First-principles data

Q: What does HSE06 give for an Ag interstitial (Agᵢ) in wurtzite CdSe?
A: The distance between Ag and its nearest neighbor Se in the +1 charge state is 2.77 Å.